1. ThAu$_2$In in No. 225, (110) surface, 12.5-Å-thick slab: DFT-PBEsol mean density of states in a window of roughly ±0.2 eV centred on E$_F$ 0.584 states/eV per atom
2. TaPd3 in Pmmn, (100) surface, 9.1 Å film: DFT-HSE06 mean density of states in a window of roughly ±0.2 eV centred on E$_F$ 0.546 states/eV per atom
3. Sc$_3$SeS$_2$ in No. 71, (100) surface, 5.5-Å-thick slab: DFT-HSE06 mean density of states in a window of roughly ±0.2 eV centred on E$_F$ 0.445 states/eV per atom
4. ErSeI in No. 59: rVV10 (remark: not the ground state; doubtful) mean density of states in a window of roughly ±0.2 eV centred on E$_F$ 1.636 states/eV per atom
5. CrP$_4$ in No. 15, (001) surface, 10.6-Å-thick slab: DFT-PBEsol mean density of states in a window of roughly ±0.2 eV centred on E$_F$ 0.348 states/eV per atom, DOS spin polarization near E$_F$ 14.35 %, highest spin magnetic moment among all atomic sites 1.172 μ_B
6. Cu$_7$Al$_3$ in No. 12, (110) surface, 14.3-Å-thick slab: rMS-RPBEl mean density of states in a window of roughly ±0.2 eV centred on E$_F$ 0.290 states/eV per atom
7. Ba$_3$Pd$_2$Ga$_2$ in No. 71: DFT-PBEsol mean density of states in a window of roughly ±0.2 eV centred on E$_F$ 0.600 states/eV per atom
8. Rh$_2$Cu$_2$Zn$_3$ in No. 166: DFT-PBEsol mean density of states in a window of roughly ±0.2 eV centred on E$_F$ 0.440 states/eV per atom
9. HfTi$_3$C$_2$As$_2$ in No. 156, (11-20) surface, 4.8-Å-thick slab: r²SCAN+SOC mean density of states in a window of roughly ±0.2 eV centred on E$_F$ 0.400 states/eV per atom
10. SrMnNiAs$_2$ in No. 119, (100) surface, 8.0-Å-thick slab: DFT-PBEsol mean density of states in a window of roughly ±0.2 eV centred on E$_F$ 0.587 states/eV per atom, DOS spin polarization near E$_F$ 10.54 %, highest spin magnetic moment among all atomic sites 2.726 μ_B
11. Au8ZnAl2 in P-1, (001) surface, 13.2 Å film: DFT-r2SCAN mean density of states in a window of roughly ±0.2 eV centred on E$_F$ 0.312 states/eV per atom
12. HfTiNi2Si2 in Pmn21, (100) surface, 7.4 Å film: DFT-r2SCAN mean density of states in a window of roughly ±0.2 eV centred on E$_F$ 0.814 states/eV per atom
13. TiRh$_8$ in No. 139, (110) surface, 22.8-Å-thick slab: N12 mean density of states in a window of roughly ±0.2 eV centred on E$_F$ 1.393 states/eV per atom
14. Cu$_4$GaTe$_5$ in No. 160: DFT-r2SCAN mean density of states in a window of roughly ±0.2 eV centred on E$_F$ 0.558 states/eV per atom
15. CaScTaIr$_2$ in No. 119, (100) surface, 8.7-Å-thick slab: DFT (LDA) mean density of states in a window of roughly ±0.2 eV centred on E$_F$ 0.875 states/eV per atom
16. Mg$_2$Pd$_3$Sn in No. 164, (11-20) surface, 11.3-Å-thick slab: MS0 mean density of states in a window of roughly ±0.2 eV centred on E$_F$ 0.403 states/eV per atom